DFT (PBEsol) predicts that hafnium tungsten selenide (HfWSe₈) (space group No. 89) has an electronic density of states near the Fermi level (within about 0.2 eV) of 0.295 states/eV per atom. DFT (PBE) gives manganese zinc gallium carbide (Mn₆ZnGaC₂) (space group No. 123) a magnetization M of 0.94 μB per atom. PW91 predicts that Mo₂Ru₃ intermetallic (space group No. 164) has an electronic density of states near the Fermi level (within about 0.2 eV) of 1.008 states/eV per atom. DFT (PBEsol) gives CO₂ (space group No. 180) (P = 3 GPa) a calculated bandgap of 6.37 eV. DFT (PBEsol) gives Ga3P2N (space group Cc) (+3% uniaxial strain along [100]) a directional harmonic mean hole mass ⟨1/mh*⟩⁻¹ of 0.231 m0, a strain-induced change in total energy of 7.559 meV per atom and a uniaxial normal stress (compression negative) of 4.888 GPa. MACE-MPA-0 (machine-learned potential) gives Pb2MgFeO4 (space group Pmmm) (remark: without LO-TO splitting) a highest-frequency Γ mode without LO–TO splitting of 494 cm⁻¹. PBEsol+D3(BJ) predicts that zinc blende AlP ((001) in-plane biaxial strain of +1.6%, no out-of-plane cell relaxation) (remark: without LO-TO splitting) has a highest-frequency Γ mode without LO–TO splitting of 431 cm⁻¹. Experiment gives unstrained AlP (sphalerite, F-43m) a zone-centre TO phonon of 439 cm⁻¹ (298 K). TPSS predicts that cadmium zinc sulfide (CdZnS₂) (space group No. 115) (remark: doubtful: it includes the strain energy of another functional's geometry) has a ΔE relative to Pm of -10.89 meV per atom. PBE+U predicts that Ag4MnNi3O8 (space group R-3m) has a cell parameter a of 6.015 Å and a c-axis lattice parameter of 17.17 Å. DFT (PBE) gives strontium manganese cobalt oxide (Sr₂MnCoO₆) (space group No. 225) (under uniaxial strain of -2.4% in the [110] direction) an electronic density of states near the Fermi level (within about 0.2 eV) of 0.753 states/eV per atom, a spin polarisation in the vicinity of the Fermi level of -14.05 %, a largest local magnetic moment (spin contribution) of 2.732 μ_B, a strain-induced change in total energy of 4.908 meV per atom and a uniaxial normal stress (compression negative) of -5.581 GPa. PET-OMAD-S (machine-learned potential) gives high tridymite (SiO₂) (+1.6% strain along [0001], no Poisson relaxation) a strain-induced change in total energy of 3.358 meV per atom and a uniaxial normal stress (compression negative) of 3.905 GPa. DFT (PBEsol) predicts that CaPb9Co2 (space group P6/mmm) has a V/N of 27.4 Å³ per atom. revPBE gives rhombohedral perovskite KNbO₃ a calculated bandgap of 2.75 eV. DFT (PBEsol) gives tantalum niobium oxide (Ta₃NbO₁₀) (space group No. 8) (-0.75% (100) biaxial strain) a V/N of 13.7 Å³ per atom. DFT (PBEsol) predicts that Mg3Zn2O5 (space group R-3m) (at 4 GPa) has a me* of 0.31 m0. MACE-MPA-0 (machine-learned potential) predicts that CoCuIn intermetallic (space group No. 156) (+1% (0001) biaxial strain) has a V/N of 14.6 Å³ per atom.